Computed values

orthorhombic La2YbPdPt2Sn3 [No. 38] / r²SCAN / electrons per atom (filled shells, La 5d) 2.2 / band centre from the Fermi level (filled shells, La 5d) -2.68 eV / electrons per atom (filled shells, La 4f) 0.2 / band centre from the Fermi level (filled shells, La 4f) -2.06 eV / electrons per atom (filled shells, Yb 5d) 1.9 / band centre from the Fermi level (filled shells, Yb 5d) -3.44 eV
monoclinic YHf5N6 [No. 12] / r²SCAN / absorption of a small sphere in water (400 to 700 nm) 70 μm²/μm³ / absorption of a small sphere in water (700 to 1350 nm) 0.69 μm²/μm³
monoclinic C12H16Cu3N16O2 [No. 12] / r2SCAN+rVV10 shifted to the HSE06 gap / calculated onset above band gap 0.01 eV / onset of direct absorption at 10 per μm 2.55 eV / direct absorption at 589 nm 0.00 per μm / efficiency of an ideal solar cell 0.5 μm thick by direct absorption 7.5 %
triclinic Rb2LiPS4 [No. 2] / r2SCAN+rVV10 shifted to the HSE06 gap / refractive index at 589 nm (at 30° from b) 2.01 / refractive index at 589 nm (at 40° from c) 2.01 / refractive index at 589 nm (at 55° from a) 2.02
rhombohedral SrAl2As2 [No. 166] / r2SCAN+rVV10 / shear modulus 42.3 GPa / Young's modulus 103 GPa / Poisson ratio 0.22 / density 3.94 g/cm³ / hydrostatic bulk modulus 62.2 GPa / universal anisotropy index 0.69
tetragonal ScNi2Rh [No. 123] / r²SCAN / plasma frequency 4.65 eV / rms Fermi velocity 3.94 ×10⁵ m/s / resistivity times mean free path 9.84 ×10⁻¹⁶ Ω m² / lowest plasma frequency 4.59 eV / highest plasma frequency 4.78 eV / resistivity times mean free path along best axis 9.39 ×10⁻¹⁶ Ω m²
monoclinic MoBr3Cl [No. 12] / r2SCAN+U+rVV10 / magnetisation 0.17 T / spin polarisation at Fermi level 100 %
tetragonal Rh5PtGa4 [No. 123] / r²SCAN / interband ε2 (3 eV) 13 / interband ε2 (5 eV) 5.2
C7H4BrN [P21/c] / r2SCAN+rVV10 shifted to the HSE06 gap / refractive index at long wavelengths 1.84 / electronic permittivity 3.39 / refractive index at 589 nm 1.90 / birefringence at long wavelengths 0.413 / birefringence at 589 nm 0.466 / Abbe number 20
orthorhombic Ba2Pt9Ga16 [No. 71] / r²SCAN / states at the Fermi level 0.36 per eV per atom
orthorhombic PdGeS [No. 29] / r²SCAN / electron mass (along c) 0.15 m_e / electron mass (along a) 0.17 m_e / electron mass (along b) 0.24 m_e
triclinic KSbSeS [No. 2] / r2SCAN+rVV10 / elastic constant (C11) 38.9 GPa / elastic constant (C12) 6.8 GPa / elastic constant (C13) 9.9 GPa / elastic constant (C22) 36.8 GPa / elastic constant (C23) 10.0 GPa / elastic constant (C33) 65.5 GPa